{"formula": "ordered Ta0.5Nb0.5O2", "sg": "C2/m, no. 12", "xc": "r²SCAN", "elastic tensor component C11 [GPa]": 349, "elastic tensor component C12 [GPa]": 154, "elastic tensor component C13 [GPa]": 114, "elastic tensor component C22 [GPa]": 325, "elastic tensor component C23 [GPa]": 106, "elastic tensor component C33 [GPa]": 285}
{"formula": "barium gold tin antimonide (BaAu2SnSb)", "sg": "I-4m2, no. 119", "xc": "r2SCAN+rVV10", "DOS(E_F) [per eV per atom]": 0.34}
{"formula": "NbMnIr2 intermetallic", "sg": "P4/mmm, no. 123", "xc": "r²SCAN", "K_0 [GPa]": 225}
{"formula": "tantalum nickel silicide (TaNi12Si3)", "sg": "P4/mmm, no. 123", "xc": "r²SCAN", "V/N [Å3/atom]": 11}